Ag2Sr3 (10-11) (R-3), Ag-terminated, with Sr and Sr beneath; r2SCAN meta-GGA; work function 2.71 eV
NiZr2As2 (0001) (P6_3/mmc), terminated by half a layer of Zr, with As beneath; r2SCAN meta-GGA; work function 2.69 eV
TiCrAs2 (P-3m1), (0001) surface, ending in half a plane of Cr over As; r2SCAN meta-GGA; work function 3.68 eV
IrYGe2 (001) (Immm), terminated by 2 Y, with 2 Ge beneath; r2SCAN meta-GGA; work function 2.40 eV
Pt3Cd (Cmmm), (010) surface, ending in 2 Pt over PtCd; r2SCAN meta-GGA; work function 5.54 eV
AlB2-type MnB2 (P6/mmm), (10-10) surface, ending in half a plane of Mn over B; r2SCAN meta-GGA; work function 4.45 eV; vs experiment: MnB2 (P6/mmm): work function = 4.13 eV (298 K)
Au2Y3 (110) (P4/mbm), Y-terminated, with Au beneath; r2SCAN meta-GGA; work function 3.36 eV
A-site-ordered perovskite Ru4Cu3SrO12 (100), terminated by 2 O, with 2 O and 4 Ru beneath; r2SCAN meta-GGA; work function 4.87 eV
AgCaO2 (010) (Cmme), CaO-terminated, with AgO beneath; r2SCAN meta-GGA; work function 3.33 eV
AlTi2N (10-11) (R-3m), Ti-terminated, with N beneath; r2SCAN meta-GGA; work function 3.52 eV
IrMg3 (10-10) (P6_3cm), Mg-terminated, with MgIr, Mg and IrMg3 beneath; r2SCAN meta-GGA; work function 3.82 eV
FeNbP (100) (Pnma), Fe-terminated, with P beneath; r2SCAN meta-GGA; work function 4.62 eV